DD-RSH-CAM gives the point defect Sc_{Mo} in 3R-MoS2 (remark: less sure for a partly filled d or f shell; a charge may not be stable; this method missed its lab check) a transition level above valence band (-2/-3) of 1.23 eV and a transition level below conduction band (-2/-3) of 0.09 eV.
DFT (r2SCAN) gives the point defect Hg_{Al} in corundum (Al2O3) (total spin moment of 1 μB in the -2 charge state and 0 μB in the -3 charge state) (remark: this method missed its lab check) a transition level above valence band (-2/-3) of 6.57 eV and a transition level below conduction band (-2/-3) of 0.58 eV.
DFT (r2SCAN) gives the point defect Sb_{Zn} in O1 Zn1 (net magnetization 0 μB (q = +3), 1 μB (q = +2), metastable geometry for q = +3) (remark: one charge is never the lowest (negative U); this method missed its lab check) a transition level above valence band (+3/+2) of 0.24 eV and a transition level below conduction band (+3/+2) of 1.02 eV.
r²SCAN+rVV10 gives free-standing 2H-WS2 monolayer containing Ni_W beside V_S (remark: such values missed their lab check) a transition level above valence band (+1/0) of 0.22 eV, a transition level below conduction band (+1/0) of 1.76 eV, a transition level relative to the vacuum level (+1/0) of -5.73 eV, a transition level above valence band (0/-1) of 1.44 eV, a transition level below conduction band (0/-1) of 0.53 eV and a transition level relative to the vacuum level (0/-1) of -4.51 eV.
r²SCAN+rVV10 with HSE06 band edges gives the point defect Pb_{Cd} in wurtzite CdSe (remark: spin-orbit coupling matters here, and is left out; a charge may not be stable) a transition level above valence band (+2/+1) of 0.16 eV and a transition level below conduction band (+2/+1) of 1.43 eV.
DFT (r2SCAN) gives the v_{O}-C_{O} complex in monoclinic HfO2 (at O sites with 4 Hf neighbors (average 2.20 Å) and 4 Hf neighbors (average 2.20 Å), spin moment 1 μB in the -1 charge state and 0 μB in the -2 charge state, with the -1 charge state in a metastable structure) (remark: this method missed its lab check) a transition level above valence band (-1/-2) of 3.63 eV and a transition level below conduction band (-1/-2) of 0.96 eV.
G₀W₀@r²SCAN + r²SCAN relaxation energies predicts that the point defect As_{Zn} in cubic ordered ZnSe0.25S0.75 in P-43m (alloy with an ordered atomic arrangement) (remark: the host's gap may be too narrow; not converged with the cell's size; not checked against measurements) has a transition level above valence band (+1/0) of 2.18 eV and a transition level above valence band (0/-1) of 2.69 eV.
r²SCAN with HSE06 band edges + a polaron self-interaction correction predicts that Gd on Al's site in rhombohedral LaAlO3 in R-3c (remark: r2SCAN misplaces the host's 4f levels; the host's gap may be too narrow) has a transition level above valence band (+1/0) of 0.72 eV and a transition level below conduction band (+1/0) of 4.60 eV.
DFT (r2SCAN) gives the Sb_{Si}-As_{Si} complex in Si (total spin moment of 1 μB in the +1 charge state and 0 μB in the 0 charge state) (remark: it has rearranged away from the named sites; the pair isn't bound at some charges; this method missed its lab check) a transition level above valence band (+1/0) of 0.67 eV and a transition level below conduction band (+1/0) of 0.10 eV.
DD-RSH-CAM gives Nb on Al's site in YAG (Y3Al5O12) in Ia-3d (on the 16a site with 6 O neighbours at a mean 1.92 Å) (remark: less sure for a partly filled d or f shell; the host's gap may be too wide) a transition level above valence band (+2/+1) of 4.75 eV, a transition level below conduction band (+2/+1) of 3.33 eV, a transition level above valence band (+1/0) of 5.89 eV, a transition level below conduction band (+1/0) of 2.19 eV, a transition level above valence band (0/-1) of 6.94 eV and a transition level below conduction band (0/-1) of 1.14 eV.
r²SCAN+rVV10 predicts that an adatom of Al on free-standing puckered monolayer GeS (remark: such values missed their lab check) has a transition level above valence band (+2/+1) of -0.77 eV, a transition level below conduction band (+2/+1) of 2.75 eV and a transition level relative to the vacuum level (+2/+1) of -6.11 eV.
DD-r²SCAN predicts that the point defect Pd_{In} in c-In2O3 (on In bonded to 6 O at 2.18 Å on average, magnetization 0 μB per cell at charge +1 and 1 μB per cell at charge 0) has a transition level above valence band (+1/0) of 2.57 eV and a transition level below conduction band (+1/0) of 0.95 eV.
DD-r²SCAN gives the K_{i}-C_{O} complex in α-quartz SiO2 in P3221 (total spin moment of 0 μB in the +3 charge state and 1 μB in the +2 charge state) (remark: it has rearranged away from the named sites; the same atoms are lower as another defect; the pair isn't bound at some charges; an unsure charge correction) a transition level above valence band (+3/+2) of 2.24 eV and a transition level below conduction band (+3/+2) of 8.34 eV.
DD-RSH-CAM gives the point defect Co_{i} in C-type Y2O3 (remark: a lower state may be missing; less sure for a partly filled d or f shell; a charge may not be stable; the carriers may be the host's own; the host's gap may be too wide; this method missed its lab check) a transition level above valence band (+4/+3) of 0.70 eV and a transition level below conduction band (+4/+3) of 6.38 eV.
DD-r²SCAN gives the O_{i}-v_{Si} complex in 4H-SiC (Si k-site, spin moment 1 μB at q = -1, 0 μB at q = -2, not the ground-state structure at q = -1 but a metastable one) (remark: the same atoms are lower as another defect) a transition level above valence band (-1/-2) of 2.79 eV and a transition level below conduction band (-1/-2) of 0.71 eV.
hybrid DFT (HSE06) gives copper on the cerium site in ceria (CeO$_{2}$) (remark: less sure for a partly filled d or f shell; r2SCAN misplaces the host's 4f levels; a lower state may be missing; the host's gap may be too narrow; this method missed its lab check) a transition level above valence band (-1/-2) of 1.77 eV and a transition level below conduction band (-1/-2) of 1.86 eV.